Within WC, TiIr$_2$Al$_5$ (I4/mmm, tetragonal) is found to have a density of states within about 0.2 eV of the Fermi level of 0.416 states/eV per atom. In$_3$Al$_2$BP$_6$ (P3m1, trigonal) was studied in MACE-MPA-0 (machine-learned potential), where its lowest optical phonon at the zone centre (negative if imaginary) equals 37.72 cm⁻¹.